Computed values

Task: estimate the r²SCAN result for SrSi$_4$O$_9$ in P321.
Answer: compression modulus 120 GPa

Q: What does r2SCAN+D4 give for SiTe in Pnma?
A: The compression modulus is 21 GPa.

Task: estimate the r²SCAN result for Gd$_2$Pt in Pnma.
Answer: compression modulus 70 GPa

Task: estimate the r²SCAN result for HfWRe in Imma.
Answer: compression modulus 254 GPa